First-principles data

PET-MAD predicts that HfCu2Si2 in I4/mmm (temperature: 1600) has a maximum minus minimum axial CTE (300–1600 K, uMLIP MD) of 4.0 ppm/°C. PET-MAD predicts that PdPt3Sc4O14 in R-3m (temperature: 1600) has a maximum minus minimum axial CTE (300–1600 K, uMLIP MD) of 1.3 ppm/°C. PET-OMat gives CoNiBeSi in F-43m (temperature: 1600) a maximum minus minimum axial CTE (300–1600 K, uMLIP MD) of 0.0 ppm/°C.